Computed values

r²SCAN shifted to the HSE06 gap gives ScInSeS in No. 160 a refractive index for 589 nm light polarised normal to the c axis of 3.45 and a refractive index n in the crystallographic c direction at λ = 589 nm of 3.56.
r²SCAN shifted to the HSE06 gap gives Mg14CdZnO16 in P4/mmm a refractive index for 589 nm light polarised normal to the c axis of 1.76 and a refractive index n in the crystallographic c direction at λ = 589 nm of 1.77.